Compound; Case; Functional; Remark; Result
(OH + H)/Ge(100)-(2×1) (one pair on each dimer, every OH on the same side of the row); etch step (*Ge)2(*GeH)Ge(OH) + HCl(g) → (*Ge)(*GeH)GeCl(OH) + *GeH (HCl breaking the Ge-Ge back bond), at the Ge that starts bonded to O at 1.80, Ge at 2.44, Ge at 2.45 and Ge at 2.52 Å, whose 2.45 Å bond breaks, 1.28 nm² cell; transition-state theory on RPBE//r²SCAN+rVV10; "r2SCAN+rVV10 missed its lab check on barriers; a higher saddle may lie on the way; a lower path may exist; the saddle covers only a later part of the step"; "log10 of the rate of crossing the barrier in s⁻¹ (from the gas at 1 Torr, per free site, 25 °C) -30.4; log10 of the rate of crossing the barrier in s⁻¹ (from the gas at 1 Torr, per free site, 250 °C) -16.1; log10 of the rate of crossing the barrier in s⁻¹ (from the gas at 1 Torr, per free site, 600 °C) -8.3"
hydroxylated α-cristobalite SiO2(101) (4.9 OH/nm², single silanols); etch step (*O)3SiF + Cl2(g) → (*O)2SiClF + *OCl (Cl2 breaking the Si-O back bond), 1.63 nm² cell; transition-state theory on r²SCAN+rVV10; "this method missed its lab check on barriers; a lower path may exist"; "log10 of the rate of crossing the barrier in s⁻¹ (from the gas at 1 Torr, per free site, 25 °C) -47.8; log10 of the rate of crossing the barrier in s⁻¹ (from the gas at 1 Torr, per free site, 250 °C) -26.2; log10 of the rate of crossing the barrier in s⁻¹ (from the gas at 1 Torr, per free site, 600 °C) -14.5; log10 of the rate constant of crossing the barrier in s⁻¹ (from the adsorbed state, 25 °C) -43.9; log10 of the rate constant of crossing the barrier in s⁻¹ (from the adsorbed state, 250 °C) -19.7; log10 of the rate constant of crossing the barrier in s⁻¹ (from the adsorbed state, 600 °C) -6.9"
F-covered Si(110) with one adatom bound to each topmost Si; "etch step (*Si)(*SiF)SiF2 + H2O(g) → (*Si)SiF2(OH) + *SiHF (H2O breaking the Si-Si chain bond; once the site has reacted with 1 F2), 1.25 nm² cell"; transition-state theory on HSE06-D3(BJ)//r²SCAN+rVV10 with a ωB97M-V cluster correction; r2SCAN+rVV10 missed its lab check on barriers; "log10 of the rate of crossing the barrier in s⁻¹ (from the gas at 1 Torr, per free site, 25 °C) -19.4; log10 of the rate of crossing the barrier in s⁻¹ (from the gas at 1 Torr, per free site, 250 °C) -10.3; log10 of the rate of crossing the barrier in s⁻¹ (from the gas at 1 Torr, per free site, 600 °C) -5.4; log10 of the rate constant of crossing the barrier in s⁻¹ (from the adsorbed state, 25 °C) -16.2; log10 of the rate constant of crossing the barrier in s⁻¹ (from the adsorbed state, 250 °C) -4.2; log10 of the rate constant of crossing the barrier in s⁻¹ (from the adsorbed state, 600 °C) 2.1"